Simulation summary

## AlTiN2 in No. 141, argon trapped by the nitrogen vacancy, Ar surrounded by 3 Al, 3 Ti and 10 N
RPBE on rescaled r2SCAN geometries results
remark: not checked against measurements; the small cell strains the interstitial, raising its energy
binding energy of interstitial Ar to the vacancy (positive if they attract, without zero-point energy): 5.31 eV
binding energy of interstitial Ar to the vacancy (positive if they attract, with zero-point energy from r2SCAN): 5.31 eV

## RuO2 in P42/mnm, Ar trapped at a vacancy of O, Ar next to 3 Ru and 9 O
DFT (r2SCAN) results
remark: not checked against measurements; run without spin, though r2SCAN would give the crystal moments; the small cell strains the interstitial, raising its energy
binding energy of interstitial Ar to the vacancy (positive if they attract, without zero-point energy): 5.64 eV
binding energy of interstitial Ar to the vacancy (positive if they attract, with zero-point energy): 5.64 eV

## Ir in Fm-3m, Ar trapped at a vacancy, Ar next to 12 Ir
r2SCAN+rVV10 on rescaled r2SCAN geometries results
remark: not checked against measurements; the small cell strains the interstitial, raising its energy
binding energy of interstitial Ar to the vacancy (positive if they attract, without zero-point energy): 9.04 eV
binding energy of interstitial Ar to the vacancy (positive if they attract, with zero-point energy from r2SCAN): 9.08 eV

## IrAl in Pm-3m, Ar trapped at a vacancy of Al, Ar next to 8 Ir and 6 Al
RPBE on rescaled r2SCAN geometries results
remark: not checked against measurements; the real crystal is probably full of vacancies, unlike this ideal one; the small cell strains the interstitial, raising its energy
binding energy of interstitial Ar to the vacancy (positive if they attract, without zero-point energy): 7.01 eV
binding energy of interstitial Ar to the vacancy (positive if they attract, with zero-point energy from r2SCAN): 7.02 eV